* tetragonal VZnSn₄ (space group #124): r2SCAN+SOC magnetic anisotropy energy density -0.36 MJ/m³, E_MCA -0.29 meV per magnetic atom
* rhombohedral Mg₂HfNi₉ (space group #166): r2SCAN+SOC magnetic anisotropy energy density -0.41 MJ/m³, E_MCA -0.042 meV per magnetic atom